Crystal	Space group	Theory	Remark	Hole effective mass (harmonic mean over directions) [m0]
GeSi<sub>3</sub>O<sub>8</sub>	P3m1	DFT-PBEsol	doubtful	1.757